Computed values

HSE06 gives Ir2S3 [Pbcn] a calculated smallest direct gap of 1.810 eV.

r2SCAN+D3(BJ) predicts that a two-dimensional structure of AsP5 [Cm, monoclinic] (3 layers thick) has a calculated smallest direct gap of 0.528 eV.

r2SCAN+rVV10 predicts that LaOH (1 1 0) [F-43m, cubic] (11.9 Å thick film) has a calculated smallest direct gap of 3.647 eV.

HSE06+D3 gives a two-dimensional structure of Bi2In3SbTe9 [Cm, monoclinic] (1L) a calculated smallest direct gap of 1.083 eV.

r2SCAN+SOC gives CsTlTe [P3m1, trigonal] a calculated smallest direct gap of 1.518 eV.

rev-vdW-DF2 gives CdHg2STe2 (1 0 0) [Imm2, orthorhombic] (4.5 Å thick film) a calculated smallest direct gap of 0.901 eV.

SOGGA predicts that ordered Mg0.4Zn0.6Se0.8Te0.2 (11-20) [R3m, rhombohedral] (6.2 Å thick film) has a calculated smallest direct gap of 2.118 eV.

HSE06 gives Sn2PtSe6 [P-31m, trigonal] a calculated smallest direct gap of 1.720 eV.

GLLB-SC predicts that BaCaZnAs2 (0 1 0) [Cmc21, orthorhombic] (8.5 Å thick film) has a calculated smallest direct gap of 1.179 eV.

r2SCAN gives Pb4SnS4Se [Cm] a calculated smallest direct gap of 0.469 eV.

HSE06@PBE gives Cs2Te3 (1 1 0) [Cmc21, orthorhombic] (20.6 Å thick film) a calculated smallest direct gap of 1.324 eV.

HSE06 gives RbClF (1 0 0) [I4/mmm, tetragonal] (7.9 Å thick film) a calculated smallest direct gap of 3.957 eV.

rVV10 predicts that a two-dimensional structure of ordered Hf0.25Zr0.5Ti0.25S2 [Pm, monoclinic] (1L) has a calculated smallest direct gap of 0.713 eV.

HISS+SOC predicts that AgZnAsO4 (1 0 0) [I-4, tetragonal] (5.0 Å thick film) has a calculated smallest direct gap of 4.771 eV.

HSE12 gives ordered In0.2Al0.8P0.2Sb0.8 (1 0 0) [I-4, tetragonal] (14.4 Å thick film) a calculated smallest direct gap of 1.253 eV.

HSEsol predicts that Mg3SSe2 (1 0 0) [Immm, orthorhombic] (3.8 Å thick film) has a calculated smallest direct gap of 2.994 eV.